r²SCAN run on PbCl2 in P42/mnm, on the lattice of CaCl2 finished: theoretical minimum direct band gap = 3.106 eV [lab value: unstrained PbCl2 (orthorhombic, Pnma): band gap 4.86 eV (5 K, from n=1 and n=2 excitons, assumed hydrogenic, exciton series)]
PBE0@PBE run on SrPbPBr, 2D sheet, same cell size and shape as SrPbPI finished: theoretical minimum direct band gap = 2.463 eV
HSE06 run on HfSi₅N₈ in Pm, #6 finished: theoretical minimum direct band gap = 4.261 eV
HSE06@PBE run on SnGeSb₄Te₈ in P1, #1 (remark: doubtful: the step to a band edge, which was taken from another method's bands, may not hold here) finished: theoretical minimum direct band gap = 0.395 eV